According to derived from r2SCAN and from diffusion Monte Carlo on cohesion (with LDA's fixed nodes), B2O3 (Pbcn) has a DMC atomization energy per unit volume of 0.892 eV/Å³.
At the derived from r2SCAN and from diffusion Monte Carlo on cohesion (with LDA's fixed nodes) level, aluminum orthoborate (P21/c, monoclinic) shows a DMC atomization energy per unit volume of 0.851 eV/Å³.
At the derived from r2SCAN and from diffusion Monte Carlo on cohesion (with LDA's fixed nodes) level, Be4SiN4 (Cm, monoclinic) shows a DMC atomization energy per unit volume of 0.727 eV/Å³.